crystal; symmetry; functional; computed band-gap energy [eV]
Ba2O6PtZn; Fm-3m, No. 225; HSE; 0.7